Simulation summary

Sc8C2N3 (110) in C2/m, No. 12 (film 5.5 angstroms in thickness) was studied in DFT (r2SCAN), where its specific surface energy equals 1.68 J m⁻². Within SevenNet-l3i5 (machine-learned potential), AuTi4AsN2 (11-20) in P-6m2, No. 187 (film 4.6 angstroms in thickness) is found to have a specific surface energy of 1.49 J m⁻². Within r2SCAN+SOC, PdBaAs (11-20) in P-6m2, No. 187 (film 6.5 angstroms in thickness) is found to have a specific surface energy of 0.87 J m⁻². Ac2S2Te (10-11) in P-3m1, No. 164 (film 11.1 angstroms in thickness) was studied in hybrid DFT (HSE06), where its specific surface energy equals 0.88 J m⁻². The (10-10) surface of HfPdIn in P-62m (6.6 Å film) was studied in PET-OMAD-S (machine-learned potential), where its specific surface energy equals 1.73 J m⁻². Within DFT (r2SCAN), the (001) surface of Zr2CuGe4 in Cmcm (7.5 Å film) is found to have a specific surface energy of 1.52 J m⁻². Within PET-OMat-S (machine-learned potential), the (001) surface of NbPtGe in Pnma (3.7 Å film) is found to have a specific surface energy of 1.51 J m⁻². Within PET-MAD-S 1.6 (machine-learned potential), Cu8Pt (001) in I4/mmm, No. 139 (film 7.3 angstroms in thickness) is found to have a specific surface energy of 1.79 J m⁻². KRbSe5 (010) in Cm, No. 8 (film 21.0 angstroms in thickness) was studied in r2SCAN+D3(BJ), where its specific surface energy equals 0.38 J m⁻². AuPtW (101) in P4/nmm, No. 129 (film 8.1 angstroms in thickness) was studied in PET-OMat-S (machine-learned potential), where its specific surface energy equals 1.67 J m⁻². The (0001) surface of MoZn3 in P63/mmc (6.6 Å film) was studied in r2SCAN+D3(BJ)-ATM, where its specific surface energy equals 2.04 J m⁻². Within DFT (LDA), Cd3MgSTe3 (11-20) in P3m1, No. 156 (film 6.7 angstroms in thickness) (remark: doubtful: it includes the strain energy of another functional's geometry) is found to have a specific surface energy of 0.42 J m⁻². Ga2InAs2Sb (010) in Cm, No. 8 (film 8.4 angstroms in thickness) was studied in PET-OMat-S (machine-learned potential), where its specific surface energy equals 0.44 J m⁻². Within DFT (PBEsol), ZnHf5 (110) in P4/mmm, No. 123 (film 8.9 angstroms in thickness) is found to have a specific surface energy of 1.83 J m⁻². Within MACE-MPA-0 (machine-learned potential), the (010) surface of Mg2RhNiSb2 in Ibam (18.6 Å film) is found to have a specific surface energy of 0.41 J m⁻². Within DFT (PBEsol), the (10-10) surface of V6Au in R-3 (6.4 Å film) is found to have a specific surface energy of 2.54 J m⁻². The (101) surface of Sc5RhGa4 in P4/mmm (12.9 Å film) was studied in WC (remark: doubtful: it includes the strain energy of another functional's geometry), where its specific surface energy equals 1.69 J m⁻². The (0001) surface of La2Pd6B in P-3m1 (10.6 Å film) was studied in DFT (PBEsol), where its specific surface energy equals 0.94 J m⁻². The (110) surface of LuPo in Fm-3m (6.5 Å film) was studied in DFT (r2SCAN), where its specific surface energy equals 0.55 J m⁻². The (11-20) surface of RbNbCl6 in R-3m (14.4 Å film) was studied in DFT (PBEsol), where its specific surface energy equals 0.03 J m⁻². The (100) surface of ZrAu2Al2 in P4/nmm (6.1 Å film) was studied in HISS (remark: doubtful: it includes the strain energy of another functional's geometry), where its specific surface energy equals 1.58 J m⁻². SnBa5S6 (010) in C2/m, No. 12 (film 6.6 angstroms in thickness) was studied in PET-OMat-S (machine-learned potential), where its specific surface energy equals 0.66 J m⁻². Within optB88-vdW, AlRu4Ta3 (11-20) in R-3m, No. 166 (film 10.9 angstroms in thickness) (remark: doubtful: it includes the strain energy of another functional's geometry) is found to have a specific surface energy of 2.35 J m⁻². Al3Pd2IrY3 (10-10) in P-62m, No. 189 (film 6.0 angstroms in thickness) was studied in DFT (PBEsol), where its specific surface energy equals 1.43 J m⁻².